Computed values

Calculations on VFe3Al2 [P-3m1] (double counting: fixed, bands: r2scan, kelvin: 600) with r2SCAN+DMFT at 600 K with a fixed double counting (remark: with mostly assumed scattering) yield a paramagnetic DMFT electronic thermal conductivity at 600 K of 9.2 W/mK.
Calculations on tetragonal MnFeAl4 [P4/mmm] (j: 0.3, double counting: fixed, bands: r2scan, kelvin: 600) with r2SCAN+DMFT at 600 K with J = 0.3 eV and a fixed double counting (remark: with mostly assumed scattering) yield a paramagnetic DMFT electronic thermal conductivity at 600 K of 6.0 W/mK.
Calculations on CoRu [Pmma] with r2SCAN+DMFT at 600 K with a fixed double counting (remark: with mostly assumed scattering) yield a paramagnetic DMFT electronic thermal conductivity at 600 K of 65.9 W/mK.
With r2SCAN+DMFT at 600 K with a fixed double counting, we obtain for tetragonal Tc8Co [I4/mmm] (remark: with mostly assumed scattering) a paramagnetic DMFT electronic thermal conductivity at 600 K of 80.7 W/mK.
With r2SCAN+DMFT at 600 K with a fixed double counting, we obtain for tetragonal CoNiGa2 [P4/mmm] (remark: with mostly assumed scattering) a paramagnetic DMFT electronic thermal conductivity at 600 K of 52.6 W/mK.
Calculations on face-centered cubic cobalt (double counting: fixed, bands: r2scan, kelvin: 600) with r2SCAN+DMFT at 600 K with a fixed double counting (remark: with mostly assumed scattering) yield a paramagnetic DMFT electronic thermal conductivity at 600 K of 71.6 W/mK.
Calculations on hexagonal MnRu3 [P63/mmc] with r2SCAN+DMFT at 600 K with a fixed double counting (remark: with mostly assumed scattering) yield a paramagnetic DMFT electronic thermal conductivity at 600 K of 81.6 W/mK.
With r2SCAN+DMFT at 600 K with a fixed double counting, we obtain for orthorhombic CuIrO4 [Cmmm] (double counting: fixed, bands: r2scan, kelvin: 600) (remark: with mostly assumed scattering) a paramagnetic DMFT electronic thermal conductivity at 600 K of 15.3 W/mK.
With r2SCAN+DMFT at 600 K with a fixed double counting, we obtain for Sr5Ti5O13 [P4/m] (double counting: fixed, bands: r2scan, kelvin: 600) (remark: with mostly assumed scattering) a paramagnetic DMFT electronic thermal conductivity at 600 K of 4.2 W/mK.
With r2SCAN+DMFT at 600 K, we obtain for monoclinic BiIrO4 [C2/c] (double counting: following, bands: r2scan, kelvin: 600) (remark: with mostly assumed scattering) a paramagnetic DMFT electronic thermal conductivity at 600 K of 7.9 W/mK.
With r2SCAN+DMFT at 600 K with a fixed double counting, we obtain for hexagonal Nb2Mn3Ni [P63/mmc] (remark: with mostly assumed scattering) a paramagnetic DMFT electronic thermal conductivity at 600 K of 18.4 W/mK.
Calculations on orthorhombic Lu2Co2Zn [Cmmm] with r2SCAN+DMFT at 600 K with a fixed double counting (remark: with mostly assumed scattering) yield a paramagnetic DMFT electronic thermal conductivity at 600 K of 26.8 W/mK.
Calculations on Re3Ni4 [I4/mmm] with r2SCAN+DMFT at 600 K with a fixed double counting (remark: with mostly assumed scattering) yield a paramagnetic DMFT electronic thermal conductivity at 600 K of 82.9 W/mK.
Calculations on cubic Co2ZnGe [Fm-3m] with r2SCAN+DMFT at 600 K with a fixed double counting (remark: with mostly assumed scattering) yield a paramagnetic DMFT electronic thermal conductivity at 600 K of 38.0 W/mK.